AlS in R-3m | rev-vdW-DF2 | computed bandgap: 1.3 eV
ordered Mo₀.₇₅W₀.₂₅Se₃ in No. 148 | PET-OMAD-S (machine-learned potential) | bulk modulus B: 75 GPa